Crystal & Symmetry & Theory & CIELAB lightness L* & Colour parameter a* & b* & C* (CIELAB color) \\
\hline
YAg8 & I4/mmm & r2SCAN meta-GGA & 89 & -3 & 16 & 16 \\
PaRuB4 & Cmmm & r2SCAN meta-GGA & 73 & 1 & -1 & 1 \\
Mg2Au2In & P4/mbm & r2SCAN meta-GGA & 93 & -1 & 0.00 & 1 \\
Y3TiBi5 & P63/mcm & r2SCAN+rVV10 & 78 & 1 & 2 & 2 \\
Y2Al2Ge & Cmcm & r2SCAN meta-GGA & 74 & -2 & 0.00 & 2 \\
Sc6P2Se3S & C2/m & r2SCAN meta-GGA & 53 & 4 & -6 & 7 \\
Ba2Cu3Al5 & Ibam & r2SCAN meta-GGA & 77 & 4 & 2 & 4 \\
CaZrCu4Al2 & P-6m2 & r2SCAN meta-GGA & 75 & -1 & 0.00 & 1 \\